First-principles data

Q: What does DFT (r2SCAN) give for a neutral vacant Cu site in wurtzite-stannite MnCu$_2$SiSe$_4$ (copper-rich environment)?
A: The unrelaxed defect formation energy is 0.42 eV.